Simulation summary

* Al4P2AsSb(010) (Cm, monoclinic), t_film = 8.1 Å: r2SCAN+rVV10 (remark: doubtful: it includes the strain energy of another functional's geometry) surface energy γ 0.89 J/m^2
* stishovite (SiO2), (110) face, t_film = 14.8 Å: PET-MAD-S 1.6 (machine-learned potential) surface energy γ 1.38 J/m^2; vs measured: SiO2 (amorphous): mean surface energy 0.259 J/m² (296 K, surface enthalpy, dried precipitated silica gel, heat of solution calorimetry)
* Fe3CoPdNi (Amm2), (010) surface, 3.7 Å film: MACE-MPA-0 (machine-learned potential) surface energy γ 1.82 J/m^2
* CaCl2 (calcium chloride) (Fm-3m, cubic), (110) face, t_film = 4.7 Å: rev-vdW-DF2 surface energy γ 0.34 J/m^2
* Ti3Al (P63/mmc), (0001) surface, 9.2 Å film: LDA (remark: doubtful: it includes the strain energy of another functional's geometry) surface energy γ 2.22 J/m^2
* NiAs-type MgTe(10-10) (P6_3/mmc, hexagonal), t_film = 14.5 Å: LDA surface energy γ 0.60 J/m^2
* B1 ScN(001), t_film = 11.2 Å: GGA-PBE (remark: doubtful: it includes the strain energy of another functional's geometry) surface energy γ 1.14 J/m^2
* zinc-blende GaAs (F-43m), (110) surface, 4.1 Å film: GGA-PBE surface energy γ 0.44 J/m^2; vs measured: surface energy 0.87 J/m² ((110) face, fracture energy, fracture experiments)